Computed values

H interstitial (H_i) near the interface, nitrided SiO2 on 4H-SiC polar faces, 4.9 Å into the 4H-SiC from interface 1, the Si face, (0001), of 4H-SiC against nitrided SiO2, bonded to 1 C + 1 Si at charge +1, bonded to 4 Si at charge -1 | r2SCAN (remark: one site in one model; its depth differs with its charge; the same calculation in HSE06 missed its lab check) | Et − Ev (+1/-1), 4H-SiC: 1.39 eV